DFT results

At the r2SCAN+rVV10 level, a molybdenum(110)/1T'-MoTe<sub>2</sub>(001) stack shows a work of separation of 1.73 J/m², a shortest distance across of 2.65 Å and a contact potential of -0.18 eV. According to r2SCAN+rVV10, a CaTi<sub>2</sub>O<sub>4</sub>(001)/indium monosulfide (010) stack (remark: this method failed a lab check: work of separation) has a work of separation of 1.85 J/m². At the r2SCAN+rVV10 level, Cmcm NiB(010) on I-4 ZnGa2S4(100) (remark: this method failed a lab check: work of separation) shows a work of separation of 0.73 J/m². According to r2SCAN+rVV10, an indium bismuthide (001)/TiP<sub>2</sub>S<sub>6</sub>(110) stack (remark: this method failed a lab check: work of separation) has a work of separation of 0.20 J/m². At the r2SCAN+rVV10 level, a tin(100)/hexagonal cadmium sulfide (11-20) stack (remark: this method failed a lab check: work of separation) shows a work of separation of 0.47 J/m². According to r2SCAN+rVV10, Fm-3m HfN(100) on P-1 HfZrO4(001) [baddeleyite (001)] (remark: this method failed a lab check: work of separation) has a work of separation of 2.03 J/m². At the r2SCAN+rVV10 level, an Ag<sub>2</sub>SiS<sub>3</sub>(001)/magnesium bismuthate (100) stack shows a work of separation of 0.86 J/m², a shortest distance across of 1.59 Å and an interface dipole of 0.34 eV. At the r2SCAN+rVV10 level, a MgRh<sub>2</sub>O<sub>4</sub>(100)/silver aluminum selenide (101) stack shows a work of separation of 2.82 J/m², a shortest distance across of 1.71 Å and an interface dipole of -0.38 eV. At the r2SCAN+rVV10 level, a ScPtSb(110)/calcium fluoride (110) stack shows a work of separation of 0.78 J/m², a shortest distance across of 2.00 Å and an interface dipole of 2.23 eV. At the r2SCAN+rVV10 level, a rhodium monotelluride (10-10)/copper aluminum diselenide (110) stack (remark: this method failed a lab check: work of separation) shows a work of separation of 0.71 J/m². At the r2SCAN+rVV10 level, rhodium(001) on corundum-structured indium oxide (0001) (remark: this method failed a lab check: a work of adhesion's change between two substrates) shows a work of separation of 1.59 J/m², a work of adhesion (at most twice the metal's surface energy) of 1.59 J/m² and a contact angle of 119 degrees. According to r2SCAN+rVV10, a LiGa(111)/SiGe(110) stack (remark: this method failed a lab check: work of separation) has a work of separation of 1.67 J/m². According to r2SCAN+rVV10, Cd(0001) on Mo2N(101) (anti-anatase structure) has a work of separation of 1.98 J/m², a work of adhesion (at most twice the metal's surface energy) of 0.92 J/m², a contact angle of 0 degrees and a spacing of 2.10 Å. According to r2SCAN+rVV10, calcium(001) on tantalum carbide (001) has a work of separation of 1.47 J/m², a work of adhesion (at most twice the metal's surface energy) of 1.10 J/m², a contact angle of 0 degrees and a spacing of 2.49 Å. At the r2SCAN+rVV10 level, R-3m KPrS2(0001) on R3m MoS2(0001) shows a work of separation of 0.25 J/m², a shortest distance across of 3.28 Å and an interface dipole of -2.08 eV. According to r2SCAN+rVV10, a tin(110)/strontium disulfide (112) stack (remark: this method failed a lab check: work of separation) has a work of separation of 0.60 J/m².